Computed values

Calculations on monolayer H-WTe2 on a polar monolayer of α-In2Se3-type Ga2S3 (1×1 on 1×1 cells, the polar layer strained to fit, the polar layer's dipole away from H-WTe2, which lies on its sixfold side) with rev-vdW-DF2 with spin-orbit coupling (remark: not checked against measurements; rough, as the gap is nearly or fully closed) yield a valence band offset (H-WTe2's edge minus the polar layer's) of 1.729 eV, a valence band edge of H-WTe2 relative to the vacuum below the polar layer of -3.650 eV, a conduction band offset (H-WTe2's edge minus the polar layer's) of 0.842 eV and a conduction band edge of H-WTe2 relative to the vacuum below the polar layer of -2.806 eV.
Calculations on the SnS2(1L)/In2Te3(1L) stack (polar In2Te3, α-In2Se3 prototype) ((2×2)/(√3×√3)R30° supercell, polar layer strained to match, polarization pointing away from SnS2 on its octahedral side) with r2SCAN+rVV10 (remark: not checked against measurements) yield a ΔEv (SnS2 edge minus polar-layer edge) of -1.508 eV, an Ev of SnS2 (vacuum level below the polar layer set to zero) of -6.078 eV, a conduction band discontinuity, Ec(SnS2) − Ec(polar layer) of -0.431 eV and a SnS2 CB edge vs. vacuum below the polar layer of -4.164 eV.